Computed values

Calculations on cadmium incorporated on the gallium sublattice (Cd_Ga) in GaAl (space group Aem2) (sublattice concentration 1/16) with MACE-MPA-0 (machine-learned potential) yield a substitutional energy of 0.36 eV.
Calculations on sulfur incorporated on the oxygen sublattice (S_O) (site 1 of 9) in rhombohedral alite (Ca3SiO5) (sublattice concentration 1/15) with SevenNet-l3i5 (machine-learned potential) yield a substitutional energy of 3.32 eV.
Calculations on arsenic incorporated on the selenium sublattice (As_Se) in SbSeI (space group P2_1/c) (sublattice concentration 1/12) with PET-OMAD-S+D3(BJ) (machine-learned potential) yield a substitutional energy of 1.01 eV.
With DFT (PBEsol), we obtain for gallium incorporated on the tin sublattice (Ga_Sn) in a sheet of SnSe2 (sublattice concentration 1/12) a substitutional energy of 0.71 eV.
With PBE+D3(BJ), we obtain for bromine incorporated on the sulfur sublattice (Br_S) (next to 3 Re) in SnReS4 (space group P-6m2) (sublattice concentration 1/16) a substitutional energy of 1.25 eV.
With DFT (r2SCAN), we obtain for bromine incorporated on the sulfur sublattice (Br_S) (site 2 of 4) in W3MoS4Te4 (space group Pm) (sublattice concentration 1/8) (remark: doubtful: it includes the strain energy of another functional's geometry) a substitutional energy of 0.84 eV.
Calculations on tantalum incorporated on the niobium sublattice (Ta_Nb) in Cu3NbSe4 (space group P-42m) ((001) biaxial strain ε∥ = -3% (ordered-cell indexing), 1 of 4 sublattice sites) with DFT (PBEsol) yield a substitutional energy of 0.12 eV.
With MACE-MPA-0 (machine-learned potential), we obtain for N substituting for O (site 2 of 5) in La5YO9 (space group R3) (1 in 18) a substitutional energy of 4.63 eV.
With rev-vdW-DF2, we obtain for bismuth incorporated on the tellurium sublattice (Bi_Te) in 2H-WTe2 (sublattice concentration 1/16) a substitutional energy of 1.52 eV.
Calculations on nitrogen incorporated on the oxygen sublattice (N_O) (site 3 of 3) in Sb2O5 (space group Cmcm) (sublattice concentration 1/30) with PBE+D3(BJ) yield a substitutional energy of 4.08 eV.
Calculations on gallium incorporated on the indium sublattice (Ga_In) in Li2InAlS4 (space group I-4) (sublattice concentration 1/4) with DFT (r2SCAN) (remark: doubtful: it includes the strain energy of another functional's geometry) yield a substitutional energy of -0.16 eV.
Calculations on oxygen incorporated on the carbon sublattice (O_C) in Zr2CN (space group P4/mmm) (sublattice concentration 1/8) with DFT (r2SCAN) (remark: doubtful) yield a substitutional energy of -3.54 eV.